NiPtGeSi in #11 was studied in DFT (r2SCAN), where its bulk modulus B_0 equals 168 GPa.
Within r²SCAN+U, ordered W0.5Mo0.5O3 in #143 is found to have a modulus of rigidity (G) of 41 GPa and a Young's modulus of 111 GPa.
Within DFT (r2SCAN), a (101) slab of YHf2Ir2 in #139 is found to have a surface formation energy of 1.73 J/m^2.
MoHg7As7P6 in R3 was studied in r²SCAN+rVV10 (remark: the magnetic order is undecided), where its maximum local magnetic moment equals 2.04 μB, its spontaneous magnetization equals 0.07 T and its lowest energy among non-FM spin configurations, referenced to FM equals 1 meV per magnetic atom.